Computed values

Calculations on initially bare amorphous InGaZnO4, after adsorbing 6.0 HCl per nm² (1.16 nm² cell) with r²SCAN+rVV10 (remark: a rebuilt layer, which a real surface needn't reach; from a provisional projection; one patch of a glass that a learned potential made) yield a final-state average ICOHP of the unbroken back bonds to O of surface Ga atoms having 1 added Cl neighbors of -6.13 eV.